Calculated properties

compound, symmetry, theory, bulk modulus [GPa]
ordered Al₀.₇₅In₀.₂₅N, "P4̄3m, #215", GGA-PBEsol, 184